Computed values

## monoclinic Cs2SiSeS2 (C2/m, no. 12)
r²SCAN+rVV10 results
distance to the next valence band: 0.03 eV

## K2HgGeSe4 (I-42m)
r²SCAN+rVV10 results
gap slope with pressure: -50.2 meV/GPa
calculated gap slope with log volume: 1.32 eV
calculated least direct gap slope with log volume: 1.75 eV
hydrostatic bulk modulus: 26.4 GPa